Calculations on P in hcp Ru at the symmetric tilt grain boundary with boundary plane (10-13) and rotation axis [1-210] (most compressed Ru substitutional site, solute coverage 1/0.67 nm⁻²) with DFT (r2SCAN) (remark: this method missed its lab check) yield a segregation energy from a substitutional site in bulk Ru (negative if bound) of -0.43 eV.